Computed values

1. K4P2Zn (No. 20), +4.5% biaxial strain in the (001) plane, other dimensions held: GGA-PBEsol energy relative to the unstrained structure 13.78 meV atom⁻¹, average in-plane stress (tensile positive) 1.730 GPa
2. ordered GaP0.25As0.75 (No. 160), -4.5% uniaxial strain along [0001]: GFN1-xTB (tight binding) energy relative to the unstrained structure 15.32 meV atom⁻¹, σ_uniaxial (tensile > 0) -4.659 GPa
3. ordered Sn0.4Ge0.6Se (No. 12), +1% biaxial strain in the (001) plane: PET-OMAD-S (machine-learned potential) energy relative to the unstrained structure 1.459 meV atom⁻¹, average in-plane stress (tensile positive) 0.998 GPa
4. AsMgNa (No. 129), -1.5% uniaxial strain along [100], other dimensions held: LDA energy relative to the unstrained structure 1.364 meV atom⁻¹, σ_uniaxial (tensile > 0) -1.342 GPa
5. ordered Hf0.25Zr0.25Ti0.5O2 (No. 21), -1.5% uniaxial strain along [010]: GGA-PBE energy relative to the unstrained structure 1.221 meV atom⁻¹, σ_uniaxial (tensile > 0) -1.864 GPa
6. AlGaO3 (No. 155), -2.4% biaxial strain in the (10-10) plane: MACE-MPA-0 (machine-learned potential) energy relative to the unstrained structure 14.05 meV atom⁻¹, average in-plane stress (tensile positive) -10.29 GPa
7. GeO8Ti2Zr (No. 8), +1.5% shear strain between [100] and [010]: PET-OMat-S (machine-learned potential) energy relative to the unstrained structure 0.242 meV atom⁻¹, shear stress σs 0.435 GPa
8. ordered MoSSe0.5Te0.5 (No. 156), -2% biaxial strain in the (0001) plane: rev-vdW-DF2 energy relative to the unstrained structure 11.82 meV atom⁻¹, average in-plane stress (tensile positive) -4.740 GPa
9. Ge3Si5 (P3m1), -1% biaxial strain in the (0001) plane: LDA energy relative to the unstrained structure 2.877 meV atom⁻¹, average in-plane stress (tensile positive) -2.307 GPa
10. ordered Ga0.5Al0.5Sb (No. 8), -0.8% uniaxial strain along [001]: PET-OMAD-S (machine-learned potential) energy relative to the unstrained structure 0.358 meV atom⁻¹, σ_uniaxial (tensile > 0) -0.492 GPa
11. CsRbGe2Cl6 (Pm), +1.6% uniaxial strain along [100], other dimensions held: SevenNet-0 (machine-learned potential) energy relative to the unstrained structure 0.443 meV atom⁻¹, σ_uniaxial (tensile > 0) 0.241 GPa
12. CGeSi2 (No. 115), +2% biaxial strain in the (001) plane, other dimensions held: PET-OMat-S (machine-learned potential) energy relative to the unstrained structure 8.437 meV atom⁻¹, average in-plane stress (tensile positive) 4.278 GPa
13. CdS (cadmium monosulfide) (No. 186), +1% biaxial strain in the (10-10) plane: PET-MAD-S 1.6+D3(BJ) (machine-learned potential) energy relative to the unstrained structure 1.138 meV atom⁻¹, average in-plane stress (tensile positive) 0.713 GPa
14. berthierite (FeS4Sb2), -0.8% uniaxial strain along [100]: r²SCAN (remark: doubtful) energy relative to the unstrained structure 0.263 meV atom⁻¹, σ_uniaxial (tensile > 0) -0.509 GPa
15. NbSi6Ti2 (No. 21), +1.5% uniaxial strain along [010]: PET-OMAD-S (machine-learned potential) energy relative to the unstrained structure 2.441 meV atom⁻¹, σ_uniaxial (tensile > 0) 3.679 GPa
16. AgAl (No. 12), -0.5% biaxial strain in the (100) plane: EAM (force field) energy relative to the unstrained structure 0.422 meV atom⁻¹, average in-plane stress (tensile positive) -0.847 GPa
17. Mg2O3Zn (No. 164), +2.4% biaxial strain in the (0001) plane: LDA energy relative to the unstrained structure 12.05 meV atom⁻¹, average in-plane stress (tensile positive) 8.761 GPa
18. In4PAs2Sb (Amm2), -0.8% uniaxial strain along [010]: GFN1-xTB (tight binding) energy relative to the unstrained structure 0.177 meV atom⁻¹, σ_uniaxial (tensile > 0) -0.209 GPa
19. WS2 (tungsten(IV) sulfide), two-dimensional structure, -2% biaxial strain in its plane: GFN1-xTB (tight binding) energy relative to the unstrained structure 10.79 meV atom⁻¹, mean in-plane stress (σxx + σyy)/2 (negative in compression) -3.031 N/m
20. ordered CsTa0.5Nb0.5O3 (No. 25), -1.2% biaxial strain in the (001) plane: WC energy relative to the unstrained structure 2.846 meV atom⁻¹, average in-plane stress (tensile positive) -2.159 GPa
21. ordered Hf0.5Ti0.5O2 (No. 47), +2% biaxial strain in the (001) plane, other dimensions held: GGA-PBEsol energy relative to the unstrained structure 16.28 meV atom⁻¹, average in-plane stress (tensile positive) 11.19 GPa
22. Br4CuGa (No. 12), +0.5% uniaxial strain along [010]: SevenNet-l3i5+D3(BJ) (machine-learned potential) energy relative to the unstrained structure 0.059 meV atom⁻¹, σ_uniaxial (tensile > 0) 0.143 GPa
23. In9KNi2 (No. 191), +1% biaxial strain in the (11-20) plane: PET-OMat-S (machine-learned potential) energy relative to the unstrained structure 0.900 meV atom⁻¹, average in-plane stress (tensile positive) 0.561 GPa
24. Ni3Pd (No. 123), -1.2% uniaxial strain along [110]: CHGNet 0.3.0 (machine-learned potential) energy relative to the unstrained structure 0.648 meV atom⁻¹, σ_uniaxial (tensile > 0) -1.290 GPa